DFT results

## zinc-blende Si₀.₅Ge₀.₅ (110) surface, hydrogen-terminated film, 17.8 Å thick
DFT (PBE) results
centre-to-centre vertical distance between the film's highest and lowest atoms other than hydrogen: 15.80 Å
minimum pair distance r_min (H atoms omitted): 2.410 Å